{"formula": "ordered NbW0.5Mo1.5", "sg": "Cmmm, no. 65", "case": "(010) surface, thickness t = 6.7 Å", "xc": "DFT-r2SCAN", "mean NN distance [Å]": 2.713, "separation of the film's two opposite outermost atomic planes [Å]": 4.556, "min. internuclear distance [Å]": 2.657}
{"formula": "HfCuGeSi", "sg": "P4/nmm, no. 129", "case": "(100) surface, thickness t = 11.1 Å", "xc": "DFT-r2SCAN", "mean NN distance [Å]": 2.492, "separation of the film's two opposite outermost atomic planes [Å]": 9.433, "min. internuclear distance [Å]": 2.239}
{"formula": "Mn2Fe3Co2", "sg": "C2/m, no. 12", "case": "(110) surface, thickness t = 11.4 Å", "xc": "DFT-r2SCAN", "mean NN distance [Å]": 2.410, "separation of the film's two opposite outermost atomic planes [Å]": 10.84, "min. internuclear distance [Å]": 2.270}
{"formula": "Sr6ZnBi2", "sg": "P-62m, no. 189", "case": "(10-10) surface, thickness t = 22.9 Å", "xc": "DFT-PBEsol", "mean NN distance [Å]": 3.382, "separation of the film's two opposite outermost atomic planes [Å]": 21.45, "min. internuclear distance [Å]": 3.268}
{"formula": "CsLaSTe", "sg": "R3m, no. 160", "case": "(11-20) surface, thickness t = 11.2 Å", "xc": "DFT-HSE06", "mean NN distance [Å]": 3.052, "separation of the film's two opposite outermost atomic planes [Å]": 10.04, "min. internuclear distance [Å]": 2.737}
{"formula": "Ir2Co5", "sg": "C2/m", "case": "(001) surface, 11.2 Å film", "xc": "DFT-r2SCAN", "mean NN distance [Å]": 2.484, "separation of the film's two opposite outermost atomic planes [Å]": 10.21, "min. internuclear distance [Å]": 2.385}
{"formula": "AgHg2BSe4", "sg": "I-4, no. 82", "case": "(100) surface, thickness t = 8.6 Å", "xc": "DFT-r2SCAN", "mean NN distance [Å]": 2.248, "separation of the film's two opposite outermost atomic planes [Å]": 8.917, "min. internuclear distance [Å]": 2.052}
{"formula": "W2Ga2Al7", "sg": "C2/m, no. 12", "case": "(010) surface, thickness t = 8.1 Å", "xc": "DFT-r2SCAN", "mean NN distance [Å]": 2.607, "separation of the film's two opposite outermost atomic planes [Å]": 7.942, "min. internuclear distance [Å]": 2.568}
{"formula": "Ni3Au2In2", "sg": "R-3m, no. 166", "case": "(0001) surface, thickness t = 6.7 Å", "xc": "DFT-r2SCAN", "mean NN distance [Å]": 2.530, "separation of the film's two opposite outermost atomic planes [Å]": 5.059, "min. internuclear distance [Å]": 2.529}
{"formula": "Pd3CuGa2", "sg": "P4/mmm", "case": "(101) surface, 11.7 Å film", "xc": "DFT-r2SCAN", "mean NN distance [Å]": 2.574, "separation of the film's two opposite outermost atomic planes [Å]": 10.53, "min. internuclear distance [Å]": 2.461}
{"formula": "Pt3Ni2Au", "sg": "P4/mmm, no. 123", "case": "(110) surface, thickness t = 3.9 Å", "xc": "DFT-PBEsol", "mean NN distance [Å]": 2.541, "separation of the film's two opposite outermost atomic planes [Å]": 2.202, "min. internuclear distance [Å]": 2.486}
{"formula": "Nb5Mo4Al", "sg": "P4/mmm", "case": "(110) surface, 9.1 Å film", "xc": "DFT-r2SCAN", "mean NN distance [Å]": 2.685, "separation of the film's two opposite outermost atomic planes [Å]": 7.749, "min. internuclear distance [Å]": 2.613}